Formula	Functional	Remark	Reaction energy relative to isolated adsorbed species, without coadsorbate interactions [eV]
CH3CH(CH2)NC(CH3)O* + O* → CH3CH(CH)NC(CH3)O* + OH* on Co(0001)	RPBE//rev-vdW-DF2	not checked against measurements	0.17
CH3CH2CH3* → CH3CH2CH2* + H* on Al/Sc-terminated Al3Sc(111)	RPBE//rev-vdW-DF2	not checked against measurements	0.41
elementary step SiClOH* + * → SiOH* + Cl* on tetragonal MoSi2(112) with Si termination	rev-vdW-DF2	not checked against measurements; the surface itself rearranges	-0.20
BHOC(CF3)(CHC(CF3)(O))* → BOC(CF3)(CHC(CF3)(O))* + H* on Rh(111)	rev-vdW-DF2	not checked against measurements	-0.09